First-principles data

r²SCAN run on K2O6PSb [Pnma] finished: single-crystal elastic constant C11 = 79.0 GPa, single-crystal elastic constant C12 = 28.5 GPa, single-crystal elastic constant C13 = 24.7 GPa, single-crystal elastic constant C22 = 182 GPa, single-crystal elastic constant C23 = 14.8 GPa, single-crystal elastic constant C33 = 55.7 GPa
r²SCAN run on N3NbSr2 [C2/c] finished: single-crystal elastic constant C11 = 128 GPa, single-crystal elastic constant C12 = 44.5 GPa, single-crystal elastic constant C13 = 42.9 GPa, single-crystal elastic constant C22 = 159 GPa, single-crystal elastic constant C23 = 52.2 GPa, single-crystal elastic constant C33 = 146 GPa
r²SCAN run on AgCuLa2O2Te2 [P-4m2] finished: single-crystal elastic constant C11 = 137 GPa, single-crystal elastic constant C12 = 45.9 GPa, single-crystal elastic constant C13 = 48.9 GPa, single-crystal elastic constant C33 = 81.6 GPa, single-crystal elastic constant C44 = 4.8 GPa, single-crystal elastic constant C66 = 38.5 GPa
r2SCAN+U run on CoO6Pt3 [Cmmm] finished: single-crystal elastic constant C11 = 356 GPa, single-crystal elastic constant C12 = 160 GPa, single-crystal elastic constant C13 = 139 GPa, single-crystal elastic constant C22 = 367 GPa, single-crystal elastic constant C23 = 156 GPa, single-crystal elastic constant C33 = 359 GPa
r²SCAN run on HNaO4SiZn [P2_12_12_1] finished: single-crystal elastic constant C11 = 128 GPa, single-crystal elastic constant C12 = 42.2 GPa, single-crystal elastic constant C13 = 46.4 GPa, single-crystal elastic constant C22 = 120 GPa, single-crystal elastic constant C23 = 55.4 GPa, single-crystal elastic constant C33 = 120 GPa
r2SCAN+rVV10 run on C6H6NBr [P2_1/m] finished: single-crystal elastic constant C11 = 38.0 GPa, single-crystal elastic constant C12 = 0.5 GPa, single-crystal elastic constant C13 = 5.6 GPa, single-crystal elastic constant C22 = 18.6 GPa, single-crystal elastic constant C23 = 2.9 GPa, single-crystal elastic constant C33 = 30.3 GPa
r²SCAN run on Nb4Rh5Zn [P4/mmm] finished: single-crystal elastic constant C11 = 344 GPa, single-crystal elastic constant C12 = 144 GPa, single-crystal elastic constant C13 = 184 GPa, single-crystal elastic constant C33 = 332 GPa, single-crystal elastic constant C44 = 105 GPa, single-crystal elastic constant C66 = 46.0 GPa
r²SCAN run on AlCa2Zn3 [Cm] finished: single-crystal elastic constant C46 = 7.1 GPa
r²SCAN run on AlCTa2 [R3m] finished: single-crystal elastic constant C11 = 364 GPa, single-crystal elastic constant C12 = 134 GPa, single-crystal elastic constant C13 = 129 GPa, single-crystal elastic constant C33 = 353 GPa, single-crystal elastic constant C44 = 152 GPa, single-crystal elastic constant C14 = -27.6 GPa
r2SCAN+rVV10 run on C28H24CoN4O10 [P-1] finished: single-crystal elastic constant C44 = 14.9 GPa, single-crystal elastic constant C55 = 16.8 GPa, single-crystal elastic constant C66 = 6.2 GPa, single-crystal elastic constant C14 = -2.1 GPa, single-crystal elastic constant C15 = -7.4 GPa, single-crystal elastic constant C16 = 1.0 GPa
r²SCAN run on Y6Ir2O [P21/c] finished: single-crystal elastic constant C11 = 122 GPa, single-crystal elastic constant C12 = 60.2 GPa, single-crystal elastic constant C13 = 61.6 GPa, single-crystal elastic constant C22 = 112 GPa, single-crystal elastic constant C23 = 63.4 GPa, single-crystal elastic constant C33 = 93.1 GPa
r²SCAN run on La2Si6Zn3 [Cmcm] finished: single-crystal elastic constant C44 = 67.3 GPa, single-crystal elastic constant C55 = 44.8 GPa, single-crystal elastic constant C66 = 65.5 GPa